Calculations on substitutional W on the Al site in wurtzite AlN (space group P6₃mc, No. 186) (charge +2, spin 1/2, about Cs symmetry, nucleus: Al with 4 N at 1.85 to 1.94 Å, 3.21 Å from the atom with the most spin, mean of 2 alike) with HSE06 (remark: the isotropic part lacks core polarization) yield an isotropic ²⁷Al hyperfine coupling a of 23.2 MHz and an axial ²⁷Al hyperfine coupling b (A∥ = a + 2b) of 2.19 MHz.

With PBEsol on HSE06 geometries, we obtain for Ca on Al's site in alpha-Al2O3 (space group R-3c) (charge +1, spin 1, about C1 symmetry, nucleus: Al with 6 O at 1.85 to 1.97 Å, 1.87 Å from the atom with the most spin) (remark: the isotropic part lacks core polarization) an isotropic ²⁷Al hyperfine coupling a of -4.96 MHz and an axial ²⁷Al hyperfine coupling b (A∥ = a + 2b) of 0.28 MHz.

With HSE06, we obtain for substitutional Al on the Si site next to substitutional Al on the Si site in sinoite (Si₂N₂O) (charge -1, spin 1/2, about C1 symmetry, nucleus: Al with 1 O at 1.70 Å and 3 N at 1.81 to 1.88 Å, part of the defect, 1.88 Å from the atom with the most spin) (remark: the isotropic part lacks core polarization) an isotropic ²⁷Al hyperfine coupling a of -23.7 MHz and an axial ²⁷Al hyperfine coupling b (A∥ = a + 2b) of 0.80 MHz.